Calculated properties

MoCo5 (Cmmm) | DFT (PBEsol) | ΔE_f 0.02 eV/atom
Ti4RuPt (P4/mmm) | r2SCAN meta-GGA | ΔE_f -0.67 eV/atom
Pb2HgSnS4 (Pmm2) | SCAN | ΔE_f -0.37 eV/atom
CaCoPtSi2 (I-4m2) | WC (remark: doubtful: it includes the strain energy of another functional's geometry) | ΔE_f -0.79 eV/atom
SrAg2SnSe4 (I-42m) | HSE06 hybrid DFT (remark: doubtful: it includes the strain energy of another functional's geometry) | ΔE_f -0.80 eV/atom
UNiSn5 (P4/mmm) | PET-OMat-S (machine-learned potential) | ΔE_f -0.06 eV/atom
Ca2CrN3 (P-1) | DFT (PBEsol) | ΔE_f -1.11 eV/atom
ZrNbV2N4 (P4/mmm) | PET-OMat-S (machine-learned potential) | ΔE_f -1.13 eV/atom
Ca2HfTiO6 (P4/mcc) | DFT (PBEsol) | ΔE_f -3.32 eV/atom
Sr3TeS6 (C2/m) | r2SCAN meta-GGA | ΔE_f -1.25 eV/atom
CrAg4 (P-1) | PET-OMat-S (machine-learned potential) | ΔE_f 0.19 eV/atom
PrIrSi (P4/nmm) | PET-OMat-S (machine-learned potential) | ΔE_f -0.92 eV/atom
TiSn2TaSe3S5 (Pm) | rev-vdW-DF2 | ΔE_f -0.77 eV/atom
HfTi3Ge2 (P-3m1) | MS-B86bl | ΔE_f -0.55 eV/atom
InSb (C2/m) | RPA@r2SCAN | ΔE_f 0.11 eV/atom [lab value: InSb (zincblende, F-43m): formation enthalpy -29.3 kJ/mol (298 K)]
W3NbS6Te2 (Imm2) | HSE06+D3(BJ) | ΔE_f -0.85 eV/atom
Cs2RbTaS2Se2 (P2) | DFT (PBEsol) | ΔE_f -1.19 eV/atom
CsFeSb (P4/nmm) | r2SCAN+rVV10 (remark: doubtful: it includes the strain energy of another functional's geometry) | ΔE_f -0.10 eV/atom
Ti3Nb4N7 (R-3m) | PET-OMat-S (machine-learned potential) | ΔE_f -1.28 eV/atom
BaScCuTe2Se (Cmc2_1) | DFT (PBEsol) | ΔE_f -1.26 eV/atom
MgTiO3 (R-3c) | RPA@r2SCAN | ΔE_f -3.07 eV/atom [lab value: MgTiO3 (R-3): formation enthalpy -1573.6 kJ/mol]
BaCa2Sc4O9 (R-3m) | WC (remark: doubtful: it includes the strain energy of another functional's geometry) | ΔE_f -3.50 eV/atom
OsPt6Ni (P4/mmm) | DFT-LDA | ΔE_f 0.03 eV/atom
Zn2Sn2As3P (C2) | r2SCAN meta-GGA | ΔE_f -0.26 eV/atom
Ca3Ga (P4/mmm) | DFT (PBEsol) | ΔE_f -0.24 eV/atom
BaLaKS3 (Cmcm) | MACE-MPA-0 (machine-learned potential) (remark: doubtful: the cell's symmetry or starting geometry may have kept it from a lower structure) | ΔE_f -1.72 eV/atom
Cu6Sn2BiSb (P-6m2) | rSCAN | ΔE_f 0.23 eV/atom
H2Hg2O3 (P-3m1) | r2SCAN+D3(BJ) | ΔE_f -0.58 eV/atom
MgGa2 (I4/mmm) | r2SCAN meta-GGA | ΔE_f -0.03 eV/atom [lab value: MgGa2 (phase not stated): formation enthalpy -27.72 kJ/mol (derived from measured fusion and liquid mixing enthalpies, fusion and mixing calorimetry)]
BaAl2ZrO6 (P2_1/c) | DFT (PBEsol) | ΔE_f -3.12 eV/atom
SnTe2 (P63mc) | MS-B86bl (remark: doubtful: it includes the strain energy of another functional's geometry) | ΔE_f -0.09 eV/atom
Fe6Co5Ni (Immm) | MACE-MPA-0 (machine-learned potential) | ΔE_f -0.04 eV/atom